{"formula": "orthorhombic PdRb₂Cs₂Te₂Cl₂", "sg": "Cmmm", "xc": "rev-vdW-DF2", "formation energy per atom [eV/atom]": -1.4}